Simulation summary

Q: What does SOGGA give for Li2Tl (Cmcm)?
A: The density of states within about 0.4 eV of the Fermi level is 0.285 states/eV per atom.